{"compound": "Ag₂Al₂Se₃Te", "space_group": "C2, #5", "method": "PBEsol", "lowest optical-branch frequency at the BZ center (negative for an imaginary mode) [1/cm]": 25.45}
{"compound": "Mn2CoSn", "space_group": "F-43m", "system": "-1% biaxial strain in the (111) plane", "method": "MACE-MPA-0 (machine-learned potential)", "strain energy Es [meV/atom]": 2.566, "avg. in-plane stress (+ = tension) [GPa]": -3.045}
{"compound": "Ruddlesden-Popper Ba₂SnO₄", "space_group": "I4/mmm, #139", "system": "+1% uniaxial strain along [001]", "method": "QSGW", "calculated minimum direct energy gap [eV]": 5.972}
{"compound": "MgZrCo", "space_group": "Cmcm, #63", "system": "at 3 GPa", "method": "PET-OMat-S (machine-learned potential)", "remark": "without LO-TO splitting", "highest-frequency Γ mode without LO–TO splitting [1/cm]": 295}
{"compound": "Ta₂VMo₃", "space_group": "P4/mmm, #123", "system": "on the lattice of Ta2NbMo3", "method": "r2SCAN-L", "mean density of states in a window of roughly ±0.2 eV centred on EF [states/eV per atom]": 0.855}
{"compound": "SrNiRuGe₂", "space_group": "I4̄m2, #119", "system": "-1.5% biaxial strain in the (001) plane", "method": "PBEsol", "calculated bandgap energy [eV]": 0.00}
{"compound": "Si7Ge9", "space_group": "P3m1", "method": "PET-OMAD-S (machine-learned potential)", "lowest optical-branch frequency at the BZ center (negative for an imaginary mode) [1/cm]": 35.64}
{"compound": "RuAu", "space_group": "P3̄m1, #164", "method": "r2SCAN", "calculated bandgap energy [eV]": 0.00}